Computed values

| crystal | symmetry | system | functional | remark | highest optical phonon frequency at Γ [1/cm] |
|---|---|---|---|---|---|
| HfSi2C3 | Imm2 | - | PBEsol | without LO-TO splitting | 790 |
| ZrTi2Al2 | P4/mbm | - | HSE06 | without LO-TO splitting | 437 |
| In2GaAlSb3As | P1 | -1% biaxial strain in the (001) plane | PBEsol | without LO-TO splitting | 331 |
| NiAs-type IrSn | P63/mmc | at 1.5 GPa | GAM | without LO-TO splitting | 162 |
| SnGeSi4 | P3m1 | - | PBEsol | without LO-TO splitting | 479 |
| CdAt2 | R-3m | at 2 GPa | r2SCAN+D3(BJ) | without LO-TO splitting | 129 |
| Fr5CuO2Te | P4/mmm | -3% biaxial strain in the (110) plane, other dimensions held | r2SCAN | without LO-TO splitting | 633 |
| GaAlAsSb | R3m | +1.5% shear strain between [11-20] and [0001] | PET-OMat-S (machine-learned potential) | without LO-TO splitting | 352 |
| Rb2MgSiO4 | I-42m | - | MACE-MPA-0 (machine-learned potential) | without LO-TO splitting | 825 |
| RbKAg2Se2 | P4mm | - | PBEsol+D3(BJ)-ATM | without LO-TO splitting | 156 |
| Sc2ZnIn | P4/mmm | +6.75% shear strain between [100] and [001] | HSE06 | without LO-TO splitting | 231 |
| GeSnSSe | Cm | - | LDA | without LO-TO splitting | 281 |